Computed values

r2SCAN+rVV10 gives C on S's site in wurtzite CdS (P63mc) (remark: the spin is unsure) an on-site magnetic moment of C in the -1 charge state, integrated over the PAW sphere of 0.34 μB.